Computed values

clean InN(0001)-(2×2) with In adatoms, reaction C3H8(g) → CH(CH3)2* + H* (dissociative adsorption; CH(CH3)2 goes to the In adatom and H to the In rest atom) at an adatom and the nearest rest atom (bare In and bare In), A = 1.30 nm² per surface cell by r2SCAN+rVV10 (remark: this method missed its lab check on barriers; the path was followed in a higher electronic state) -> transition-state energy (relative to the separated reactants) 1.36 eV, reverse barrier 1.45 eV
Ta4N5 [I4/m], C interstitial defect, CH4/H2 atmosphere at 1 bar per gas, in the absence of compound formation by RPBE on rescaled r2SCAN geometries (remark: not checked against measurements) -> log10 of the solubility in C atoms per host atom (100 °C) -53.3, log10 of the solubility in C atoms per host atom (400 °C) -27.6, log10 of the solubility in C atoms per host atom (800 °C) -15.5
NiAl (nickel monoaluminide) [Pm-3m], under uniaxial strain perpendicular to (110), in-plane lattice parameters fixed by PBEsol -> true tensile stress (at 1.2% tensile strain) 3.61 GPa, true tensile stress (at 3% tensile strain) 8.45 GPa, true tensile stress (at 6% tensile strain) 15.2 GPa, true tensile stress (at 9% tensile strain) 20.4 GPa
amorphous Ga-Zn mixed oxide with a molar Ga-to-Zn ratio of 5:1, O atom (bonded to 2 Ga and 1 Zn; 3.08 Å from the defect) at interstitial H (charge -1; as H on metal; nearest metals Ga at 1.5 Å, Ga at 2.4 Å, Ga at 2.6 Å, Ga at 3.0 Å and Ga at 3.1 Å) by HSE06 on r2SCAN geometries (remark: such values missed their lab check; a learned potential made the glass; usually not the lowest form at this charge) -> quadrupole coupling C_Q of ¹⁷O 5.87 MHz
H2O2/HCl(aq) oxidation of Si(OH)3-H (Si-H bond), 3 extra waters included explicitly, relative to the preassociated etchant at 1 M, multistep oxidation path by ωB97M-V/SMD//B3LYP-D4 (remark: this method missed its lab check) -> electronic energy of the reactant complex relative to the separated reactants -51.1 kJ/mol, electronic energy of the first transition state relative to the separated reactants (Si-O forms and 2 H transfers) 14.8 kJ/mol, electronic energy of the intermediate relative to the separated reactants (adduct) -9.8 kJ/mol, electronic energy of the second transition state relative to the separated reactants (H-O forms, Si-H breaks, O-O breaks and 2 H transfers) 59.4 kJ/mol, electronic energy of the product complex relative to the separated reactants -509.2 kJ/mol
zinc-blende SiGe, vanadium interstitial defect, an ordered alloy, charge +2, spin 3/2, about Td symmetry, nucleus: Si with 4 Ge at 2.39 to 2.40 Å, 4.62 Å from the atom with the most spin, mean of 12 alike by PBEsol on HSE06 geometries -> net spin on the atom (in its Voronoi cell) 0.001 electrons
amorphous In-Ga-Zn-O (In:Ga:Zn = 3:2:1), Zn atom (bonded to 4 O at 1.88 to 2.12 Å), quenched, defect-free, sample ID 6 by HSE06 on r2SCAN geometries (remark: such values missed their lab check; a learned potential made the glass) -> quadrupole coupling C_Q of ⁶⁷Zn 30.4 MHz
HF2⁻-mediated Si–O bond scission in aqueous Si(OH)3-OGa(OH)2(H2O) (a molecular model of gallium silicate), with 3 extra explicit water molecules and 1 M etchant, via an associative route other than the lowest route identified by r2SCAN-D4/SMD//B3LYP-D4 (remark: this method missed its lab check; the metal has fewer neighbors than in many solids, so may react far more easily than its film; the metal may hold too few waters; forms with a further bridge, which can be much lower, were left out) -> Gibbs energy barrier at 25 °C (largest rise from the reactants or any minimum reached first) 54.6 kJ/mol
α-cristobalite SiO2(101) with 4.9 single silanols per nm², band of the bend of OH bonded to Si (mixed with the Si-O stretch of OH bonded to Si; the higher in wavenumber of 2 such; one mode per cell) at the reacting site after the step O-HfCl3* + HCOOH → O-HfCl2(O2CH)* + HCl (earlier: HfCl4 binds at O-H and loses Cl as HCl), 1.6 nm² cell by r2SCAN+rVV10 (remark: not checked against measurements; the product may have lower forms) -> infrared intensity (per cell, field normal to the surface) 0.1 km/mol
ferroelectric o-phase (Pca21) HfO2 (001) layer between two grounded Zr (0001) contacts, monodomain layer 8 cation planes thick, abrupt junctions, hcp Zr strained to be commensurate with it, P taken as the difference from cubic fluorite by PBEsol on r2SCAN+rVV10 geometries (remark: not checked against measurements; the electrode is strained by up to 7.1%; an electrode reconstructed) -> out-of-plane electric field in the film (negative if it opposes the polarization) 1.4 MV/cm
lone Fe adatom on an octahedrally coordinated (1T) HfS2 monolayer by r2SCAN+rVV10 (remark: this method missed its lab check on barriers; may depend on the cell and k-mesh; assumes that the spin changes freely along the path) -> hopping diffusion barrier in the easiest direction 1.168 eV
bixbyite indium(III) oxide, Ca-for-In substitution, In site with 6 O ligands, mean bond length 2.18 Å, net spin moment 2 μB when the charge is +1 and 1 μB when it is 0 by HSE06 (remark: the same atoms are lower as another defect; from an extrapolated curve; such values missed their lab check) -> relaxation energy (charge +1, from the geometry of charge 0) 0.86 eV, Huang Rhys factor (charge +1, from the geometry of charge 0) 30
β-silicon nitride, Hf-for-Si substitution complexed with a vacant N site, N site with Si coordination number 3 and average bond distance 1.74 Å, supercell moment 0 μB for charge -1, 1 μB for charge -2, metastable atomic arrangement for charge -1 by HSE06 -> transition level above valence band (-1/-2) 4.57 eV, transition level below conduction band (-1/-2) 1.20 eV
zircon-type hafnium orthosilicate, Si on the Hf site complexed with a vacant Hf site, charge 0, spin 1, about C1 symmetry, nucleus: Hf with 8 O at 1.98 to 2.38 Å, 3.98 Å from the atom with the most spin by HSE06 (remark: the isotropic part lacks core polarization) -> isotropic ¹⁷⁷Hf hyperfine coupling a -5.83 MHz, axial ¹⁷⁷Hf hyperfine coupling b (A∥ = a + 2b) -0.23 MHz
interstitial hydrogen near the interface between amorphous Al2O3 and the underlying amorphous SiO2, depth of 4.7 Å in amorphous SiO2 from interface 1, 1 O neighbor(s) in charge state +1, 1 Si neighbor(s) in charge state -1, EF = E_VBM of a-Al2O3, referenced to molecular H2 by HISS (remark: one site in one model; includes a wider rearrangement of the stack; not checked against measurements) -> formation energy (charge +1) -3.70 eV
an intermediate of the gas-phase protolysis Rh(hfac)(CO)2 + N2H4 → Rh(NH2NH)(CO)2 + Hhfac, singlet, whose only reacting bonds are the old H-N and the new Rh-N; Hhfac: hexafluoroacetylacetone (enol), hfac: hexafluoroacetylacetonate by r2SCAN-D4//ωB97X-D3(BJ) (remark: not checked against measurements) -> enthalpy at 298 K relative to the separated reactants 4.9 kJ/mol